Computed values

1. FeRu3Ir4 (C2/m), 99Ru Mössbauer spectrum: r²SCAN average isomer shift relative to Ru metal -0.11 mm/s
2. Rb8As2Te (Immm, orthorhombic): r²SCAN+rVV10 E above hull 0.0 meV/atom, E_coh 2.02 eV/atom, crystal density 3.62 g/cm³, formation energy with SOC -0.631 eV/atom
3. LuRhF7 (P21, monoclinic): r²SCAN shifted to the HSE06 gap index of refraction along b at a wavelength of 589 nm 1.89, principal refractive index at 589 nm (4° from a) 1.95, refractive index (589 nm, nearly ⊥ ab plane) 2.14
4. Tl4Ta2S11 (P-1, triclinic): r²SCAN+rVV10 mean atoms-in-molecules (AIM) charge on Tl 0.67 e, mean atoms-in-molecules (AIM) charge on Ta 2.10 e, mean atoms-in-molecules (AIM) charge on S -0.62 e